Calculated properties

cubic Ho3ScO6 [Ia-3, #206]
functional: derived from HSE06 under pressure (with r2SCAN+rVV10's cells and pressures)
remark: 4f levels left out
magnitude of the band gap volume deformation potential (HSE06): 2.75 eV